DFT results

Pb6ZnS2Se5 in R3m was studied in GGA-PBEsol, where its formation energy from the elements equals -0.35 eV atom⁻¹.
ZnPd₂In in Fm3̄m was studied in r²SCAN (remark: without LO-TO splitting), where its highest Γ-point phonon frequency equals 172 1/cm.
Within PET-OMAD-S (machine-learned potential), Zr5MoC2N4 in P-6m2 is found to have a lowest ω_opt(Γ) (< 0 if imaginary) of 74.11 1/cm.
Within MS0, K₃PS₃ in R3m (remark: doubtful) is found to have an average electron effective mass of 1.26 m₀.
Within rev-vdW-DF2, CaBiN in Pmmn is found to have a V/N of 22.0 Å³/atom.
Within r²SCAN, ScHfCu₄ in P4/mmm (with the lattice vectors of ScHfAu₄) is found to have an electron-phonon resistivity at 300 K of 40.9 μΩ·cm.
VNb₂W₃ in P4/mmm was studied in HISS, where its calculated band gap equals 0.00 eV.
Al₄N₃P in Pm (-1.5% (001) biaxial strain) was studied in TPSS, where its calculated min. direct gap equals 0.531 eV.
AgAl7 in P4/mmm was studied in HSE06 (remark: doubtful), where its D(E) averaged from about 0.2 eV below to about 0.2 eV above E_F equals 0.311 states/eV per atom.
AgCuAl₂O₄ in P6̄m2 (-1% (0001) biaxial strain) was studied in rMS-RPBEl, where its calculated band gap equals 1.11 eV.
Zn₅STe₄ in R3m (shear strain of +3.38% between the [112̄0] and [0001] directions) was studied in GGA-PBEsol, where its lowest ω_opt(Γ) (< 0 if imaginary) equals 29.64 1/cm.
Within DD-RSH-CAM, Cu₃TaS₃Te in R3m (shear strain of +1.12% between the [0001] and [11̄00] directions) is found to have a calculated min. direct gap of 3.592 eV.